r2SCAN meta-GGA run on rhombohedral AuGaO₂ in R3̄m, No. 166 finished: effective mass of electrons = 0.41 m_e
r2SCAN meta-GGA run on tetragonal Be₂STe in I4̄2d, No. 122 finished: effective mass of electrons = 0.37 m_e
r²SCAN+rVV10 run on monoclinic As₂Ba₆Cl₃P in C2/m, No. 12 finished: effective mass of electrons = 0.47 m_e
r²SCAN+U run on α-NiO₆PbSe₂ finished: effective mass of electrons = 1.90 m_e
r²SCAN+rVV10 run on monoclinic F₂O₃TeTi in P2₁/m, No. 11 finished: effective mass of electrons = 4.50 m_e
r2SCAN meta-GGA run on hexagonal ScPO₄ (scandium phosphate) in P6₄22, No. 181 finished: effective mass of electrons = 3.90 m_e
r2SCAN meta-GGA run on trigonal AsBaO₆Rh in P312, No. 149 finished: effective mass of electrons = 9.60 m_e
r2SCAN meta-GGA run on Ca2CuO2Cl2 in I4/mmm finished: effective mass of electrons = 1.30 m_e
r²SCAN+rVV10 run on triclinic C₃₀H₃₀CoN₄O₁₀ in P1̄, No. 2 finished: effective mass of electrons = 4.70 m_e
r²SCAN+rVV10 run on orthorhombic Cs₅F₂O₄Tc in Amm2, No. 38 finished: effective mass of electrons = 0.70 m_e
r²SCAN+rVV10 run on rhombohedral CdCl₈K₃Na₃ in R3̄m, No. 166 finished: effective mass of electrons = 0.54 m_e
r²SCAN+rVV10 run on Cs5NbO4F2 in Amm2 finished: effective mass of electrons = 0.59 m_e